Computed values

Calculations on a substitutional Tc impurity at the Ga site in InGaZnO4 [P2/m] (Ga and Zn arranged in rows, +1 charge state, total spin 3/2, symmetry close to Cs) with DD-PBE0 on HSE06 geometries yield a net spin on all the Ga atoms of 0.04 electrons, a net spin on all the In atoms of 0.01 electrons, a net spin on all the O atoms of 0.60 electrons, a net spin on all the Tc atoms of 2.33 electrons and a net spin on all the Zn atoms of 0.02 electrons.
Calculations on an In atom (bonded to 5 O; 2.91 Å from the defect) at an O vacancy holding one H (charge -1; as H on metal; the missing O was bonded to 2 In, 1 Ga and 1 Zn; nearest metals Zn at 2.0 Å, Ga at 2.1 Å, In at 2.3 Å, In at 2.5 Å and In at 3.2 Å) in amorphous phase of In-Ga-Zn-O with 3:1:1 cation stoichiometry with r²SCAN (remark: such values missed their lab check, which had only other elements; a learned potential made the glass; it may ionize in a larger cell; metals trap two of the electrons, and in HSE06 such forms are almost never as stable as charge +1) yield a quadrupole coupling C_Q of ¹¹⁵In of -104 MHz and a field-gradient asymmetry η of 0.19.
With RPBE//rev-vdW-DF2, we obtain for Si2Cl6 on NiSi(111) (Ni/Si termination) precovered by 1-dimethylamino-2-propoxide at 1.9 per nm² (1.54 nm² cell, dmap: 1-dimethylamino-2-propoxide) (remark: the same calculation in rev-vdW-DF2 missed its lab check on clean surfaces; the layer has a lower arrangement that the search missed) an adsorption energy (negative if bound) of 0.42 eV.
With r²SCAN on HSE06 geometries, we obtain for the N-Ca pair (N_O–Ca_Al) in alpha-Al2O3 [R-3c] (charge -1, spin 1/2, about C1 symmetry, nucleus: O with 4 Al at 1.85 to 1.99 Å, 2.59 Å from the atom with the most spin) (remark: in a test radical the isotropic part was over 25% off the all-electron value) an isotropic ¹⁷O hyperfine coupling a of -15.5 MHz and an axial ¹⁷O hyperfine coupling b (A∥ = a + 2b) of -7.83 MHz.
With r²SCAN, we obtain for an O atom (bonded to 3 Ga; 3.12 Å from the defect) at interstitial H (charge -1; as a hydroxyl; nearest metals Ga at 2.5 Å, Ga at 2.5 Å, Ga at 2.7 Å, Ga at 2.9 Å and Ga at 3.1 Å) in glassy Ga2O3 (remark: such values missed their lab check; a learned potential made the glass; metals trap two of the electrons) a quadrupole coupling C_Q of ¹⁷O of 5.93 MHz and a field-gradient asymmetry η of 0.39.
With r²SCAN+rVV10, we obtain for a shorted thin-film capacitor of wurtzite-structured Al0.67Sc0.33N(0001) with Ta-terminated TaN(111) as top and bottom electrodes (8 cation planes thick, ordered alloy with zigzag chains of the rarer cation, rock-salt TaN strained to fit the film, abrupt single-domain model, polarized from bottom to top, with one N moved from the film's outermost layer into the electrode at the bottom interface, one per 55 Å², neutral cell, planes counted from the interface that the polarization points away from) (remark: not checked against measurements; the electrode is strained by up to 5.4%; an electrode reconstructed) a density of states at the Fermi level in cation plane 1 of 0.036 per eV per cation, a density of states at the Fermi level in cation plane 2 of 0.0033 per eV per cation, a density of states at the Fermi level in cation plane 3 of 0.00043 per eV per cation, a density of states at the Fermi level in cation plane 4 of 7.9e-05 per eV per cation, a density of states at the Fermi level in cation plane 5 of 0.00017 per eV per cation and a density of states at the Fermi level in cation plane 6 of 0.0011 per eV per cation.
With rev-vdW-DF2, we obtain for the reaction Mo(PhMe)2* → Mo(PhMe)* + PhMe* on Mo(110) precovered with 9.1 H per nm² (simulation cell of 1.75 nm² in the surface plane) (remark: this method missed its lab check on clean surfaces' barriers; the path may rise further; any barrier to entering the layer is left out; only an estimate, as no saddle converged) an energy of the transition state relative to the gas-phase reactant of -0.84 eV.
Calculations on an O atom (bonded to 2 In and 1 Ga; to 3 In and 1 Ga without the defect; 2.63 Å from the defect) at interstitial H (charge -1; as a hydroxyl; nearest metals In at 2.6 Å, In at 2.7 Å, In at 2.8 Å, Zn at 3.2 Å and In at 3.2 Å) in amorphous phase of In-Ga-Zn-O with 4:1:1 cation stoichiometry with r²SCAN (remark: not checked against measurements; a learned potential made the glass; it may ionize in a larger cell; metals trap two of the electrons, and in HSE06 such forms are almost never as stable as charge +1; without the cell's charged background, about 0.2 eV higher per unit of positive charge; with the core hole its sign may differ) yield an initial-state O 1s binding-energy shift (relative to its element's mean in the defect-free film) of -0.01 eV and an initial-state O 1s binding-energy shift (relative to the same atom without the defect) of -0.55 eV.
Calculations on an ordered monolayer of the carboxylic acid C12H24O2 (R-COOH → RCOO* + H*, R = undecyl, H* on a surface anion) on clean wurtzite ZnO(10-10) slab (Γ = 4.47 molecules nm⁻², 3/cell) with rev-vdW-DF2 (remark: not checked against measurements) yield a reaction energy per molecule (from the uncoated surface and the gas, negative if favourable) of -2.78 eV and a reaction energy per area (from the uncoated surface and the gas, negative if favourable) of -12.4 eV/nm².
Calculations on an O atom (bonded to 2 Ga and 1 Zn; 3.28 Å from the defect) at interstitial H (charge -1; as a hydroxyl; nearest metals Ga at 2.3 Å, Zn at 2.4 Å, Zn at 2.6 Å, Zn at 2.7 Å and Zn at 3.0 Å) in a-GaZnO (Ga:Zn = 1:2) with r²SCAN (remark: not checked against measurements; a learned potential made the glass; metals trap two of the electrons, and in HSE06 such forms are almost never as stable as charge +1; includes a lasting rearrangement of the glass; without the cell's charged background, about 0.2 eV higher per unit of positive charge; with the core hole its sign may differ) yield an initial-state O 1s binding-energy shift (relative to its element's mean in the defect-free film) of -0.13 eV and an initial-state O 1s binding-energy shift (relative to the same atom without the defect) of -0.26 eV.
With r²SCAN, we obtain for vanadium on the La site in A-type La2O3 (total spin moment of 3 μB in the -1 charge state and 4 μB in the -2 charge state, with a metastable structure in the -1 charge state) (remark: it has rearranged away from the named sites; the host also self-traps holes; such values missed their lab check) an emission width at 0 K (hole capture at charge -2) of 0.48 eV.
With r²SCAN ΔSCF on HSE06 geometries, we obtain for an O atom (bonded to 2 Si at 1.62 to 1.65 Å with an angle of 129°; 1.5 Å from the defect's centre; 1.9 Å into the amorphous SiO2 from the interface) at a regular Si-Si bond with added 2 H (charge 0; 1.2 Å into the amorphous SiO2 from the interface) in a stack of SiO2 on Si(001) (remark: atoms' shifts narrowly missed their lab check; one small model of the interface) a core-level O 1s binding-energy shift (relative to the same atom without the defect) of 0.00 eV.
With PBEsol ΔSCF on r²SCAN+rVV10 geometries, we obtain for an F atom (bonded to Si of the surface) of reacted SiF4 (split into F3Si (on Ge) and F (on Si)) on clean Si0.5Ge0.5(100)-p(2×2) with buckled dimers (adsorbed at a surface density of 0.82 × 10¹⁴ per cm²) (remark: its lab check passed, but had no case like this; one random arrangement of the alloy; other products may be lower) a core-level F 1s binding energy (from the vacuum level of the adsorbate-free surface, calibrated to one measured line) of 690.31 eV.
With r²SCAN, we obtain for C migration by the interstitial mechanism in IrO2 [P42/mnm] (at rest C takes a site of O and pushes that atom out, at the highest saddle for diffusion along [001], C next to 2 O) (remark: rough, from a coarse k-mesh) a relaxation volume of 11.1 Å³.
Calculations on the reaction Al(CH3)Cl* → AlCl* + CH3* on Al/Ru-terminated RuAl(110) with optB88-vdW//rev-vdW-DF2 (remark: this method puts whole depositions too far uphill) yield a reaction energy (each species adsorbed separately) of 0.00 eV.
Calculations on the gas-phase ion-pair formation e⁻ + HfBr(NMe2)3 → HfBr(NMe2)2⁻ + NMe2⁺ (rearranged) + e⁻ with r²SCAN-D4//ωB97X-D3(BJ) (remark: not checked against measurements) yield a thermochemical threshold energy at 0 K of 9.65 eV.